| compound | symmetry | system | functional | remark | result |
|---|---|---|---|---|---|
| SnSi3Ge4 | Pm | - | PET-OMat-S (machine-learned potential) | - | largest normal-mode wavenumber at the simulation cell's Brillouin-zone center 440.4 1/cm; ΔE$_{mix}$ vs. Pmna SnGe and Pmna SiGe 31.88 meV atom⁻¹ |
| Na$_2$SnCl$_6$ | P$\bar{3}$1m | - | r²SCAN | - | largest normal-mode wavenumber at the simulation cell's Brillouin-zone center 304.3 1/cm |
| Ga$_4$Te$_5$Se | Cm | - | r2SCAN+D3(BJ) | - | largest normal-mode wavenumber at the simulation cell's Brillouin-zone center 254.2 1/cm |
| AlGaO$_2$ | Cc | - | r²SCAN | - | largest normal-mode wavenumber at the simulation cell's Brillouin-zone center 764.0 1/cm; ΔE$_{mix}$ vs. Imm2 GaO and Imm2 AlO -55.33 meV atom⁻¹ |
| K$_2$TiF$_4$Cl$_2$ | C2/m | - | HSE | - | largest normal-mode wavenumber at the simulation cell's Brillouin-zone center 601.6 1/cm |
| LaYIn2Sc4Te4 | I4mm | - | PET-OMAD-S (machine-learned potential) | - | largest normal-mode wavenumber at the simulation cell's Brillouin-zone center 266.3 1/cm |
| SrAlGaTe$_4$ | I222 | - | r²SCAN | - | largest normal-mode wavenumber at the simulation cell's Brillouin-zone center 324.2 1/cm; ΔE$_{mix}$ vs. I422 SrAl$_2$Te$_4$ and I422 SrGa$_2$Te$_4$ 1.478 meV atom⁻¹ |
| Cs$_3$KCu$_3$Ag | Pmm2 | - | GGA-PBEsol | - | largest normal-mode wavenumber at the simulation cell's Brillouin-zone center 242.4 1/cm; ΔE$_{mix}$ vs. Pmm2 Cs$_4$Cu$_3$Ag and Pmm2 K$_4$Cu$_3$Ag 8.226 meV atom⁻¹ |
| KMgZnBO$_3$Br$_2$ | R3 | - | GGA-PBEsol | - | largest normal-mode wavenumber at the simulation cell's Brillouin-zone center 1254 1/cm; ΔE$_{mix}$ vs. R32 KZn$_2$BO$_3$Br$_2$ and R32 KMg$_2$BO$_3$Br$_2$ -2.076 meV atom⁻¹ |
| W$_5$Cu | Cmmm | - | PET-OMat-S (machine-learned potential) | - | largest normal-mode wavenumber at the simulation cell's Brillouin-zone center 193.9 1/cm |
| VInF$_3$ | Pm$\bar{3}$m | ε$_{biax}$ = -1% in the (111) plane | PET-OMat-S (machine-learned potential) | - | largest normal-mode wavenumber at the simulation cell's Brillouin-zone center 472.2 1/cm; energy relative to the unstrained structure 0.821 meV atom⁻¹; average in-plane normal stress (+ tensile, − compressive) -0.848 GPa |
| InGeSb | P3m1 | - | SevenNet-l3i5 (machine-learned potential) | - | largest normal-mode wavenumber at the simulation cell's Brillouin-zone center 127.7 1/cm |
| In5P3SO2 | Pmm2 | - | r²SCAN | doubtful: differences from other cells or methods may come from unequal k-meshes, smearings or other settings | largest normal-mode wavenumber at the simulation cell's Brillouin-zone center 513.9 1/cm |
| Na$_2$Al$_2$SeS$_3$ | P1 | - | r²SCAN | - | largest normal-mode wavenumber at the simulation cell's Brillouin-zone center 498.6 1/cm; ΔE$_{mix}$ vs. C2/c NaAlSe$_2$ and C2/c NaAlS$_2$ 3.302 meV atom⁻¹ |
| InAl$_3$P$_2$Bi$_2$ | Amm2 | - | r²SCAN | - | largest normal-mode wavenumber at the simulation cell's Brillouin-zone center 368.1 1/cm |
| Ag$_2$ZnGeSeS$_3$ | Cm | - | GGA-PBEsol | - | largest normal-mode wavenumber at the simulation cell's Brillouin-zone center 360.0 1/cm; ΔE$_{mix}$ vs. I$\bar{4}$2m Ag$_2$ZnGeS$_4$ and I$\bar{4}$2m Ag$_2$ZnGeSe$_4$ 1.655 meV atom⁻¹ |
| MgBeZnTe3 | Imm2 | - | HSE | - | largest normal-mode wavenumber at the simulation cell's Brillouin-zone center 457.1 1/cm |
| Ca2VO3 | Immm | +1.6% uniaxial strain along [010] | r²SCAN | - | largest normal-mode wavenumber at the simulation cell's Brillouin-zone center 502.3 1/cm; maximum site-projected spin moment 2.338 μB; energy relative to the unstrained structure 2.462 meV atom⁻¹; tension-positive uniaxial stress 3.906 GPa |
| Cs$_2$K$_2$OAt$_2$ | I4/mmm | - | HSE12s+SOC | - | largest normal-mode wavenumber at the simulation cell's Brillouin-zone center 274.4 1/cm |
| LaSCl | Pnma | - | GGA-PBEsol | - | largest normal-mode wavenumber at the simulation cell's Brillouin-zone center 268.6 1/cm |
| Y2In2Se | C2/m | - | PET-OMAD-S (machine-learned potential) | - | largest normal-mode wavenumber at the simulation cell's Brillouin-zone center 211.7 1/cm |
| MgCd$_2$Se$_3$ | Cmc2$_1$ | - | r²SCAN | - | largest normal-mode wavenumber at the simulation cell's Brillouin-zone center 280.1 1/cm |
| CaHfO$_3$ | Cmcm | - | MACE-MPA-0 (machine-learned potential) | - | largest normal-mode wavenumber at the simulation cell's Brillouin-zone center 733.1 1/cm |
| KLi2As | Pmmn | - | PET-OMat-S (machine-learned potential) | - | largest normal-mode wavenumber at the simulation cell's Brillouin-zone center 426.2 1/cm |
| CrSnGe | I4mm | - | PET-OMat-S (machine-learned potential) | - | largest normal-mode wavenumber at the simulation cell's Brillouin-zone center 269.3 1/cm; ΔE$_{mix}$ vs. I4/mmm CrSn$_2$ and I4/mmm CrGe$_2$ 9.126 meV atom⁻¹ |
| CaMgTl$_2$BrCl$_5$ | P1 | - | MACE-MPA-0 (machine-learned potential) | - | largest normal-mode wavenumber at the simulation cell's Brillouin-zone center 250.0 1/cm; ΔE$_{mix}$ vs. R$\bar{3}$ CaMgTl$_2$Cl$_6$ and R$\bar{3}$ CaMgTl$_2$Br$_6$ -0.593 meV atom⁻¹ |
| Lu$_3$Sc$_3$TaO$_{12}$ | R3 | - | r²SCAN | - | largest normal-mode wavenumber at the simulation cell's Brillouin-zone center 786.6 1/cm; ΔE$_{mix}$ vs. R$\bar{3}$ Sc$_6$TaO$_{12}$ and R$\bar{3}$ Lu$_6$TaO$_{12}$ 8.204 meV atom⁻¹ |
| InBiS$_2$ | C2/m | under an applied pressure of 4 GPa | SevenNet-l3i5 (machine-learned potential) | doubtful | largest normal-mode wavenumber at the simulation cell's Brillouin-zone center 393.5 1/cm |
| CdCl$_2$ | R$\bar{3}$m | - | HSE06+D3(BJ) | - | largest normal-mode wavenumber at the simulation cell's Brillouin-zone center 246.0 1/cm |
| ZrS$_2$ | C2/m | - | HSE06+D3(BJ) | - | largest normal-mode wavenumber at the simulation cell's Brillouin-zone center 373.7 1/cm |
| TlInSeBr$_6$ | I$\bar{4}$ | - | HSE | - | largest normal-mode wavenumber at the simulation cell's Brillouin-zone center 210.9 1/cm |
| zincblende MgS | - | - | GGA-PBEsol | - | largest normal-mode wavenumber at the simulation cell's Brillouin-zone center 333.7 1/cm |